First-principles data

| formula | symmetry | case | theory | remark | d_avg (Ti site to first-shell neighbours) [Å] |
|---|---|---|---|---|---|
| Pt1 S4 Te4 Ti3 | P2/m | on the lattice of Hf3PtS4Te4 | r2SCAN+rVV10 | doubtful: the result may have an error that comes from the set-up or the analysis | 2.605 |
| Ti3Si4 | C2/m | - | r²SCAN | - | 2.757 |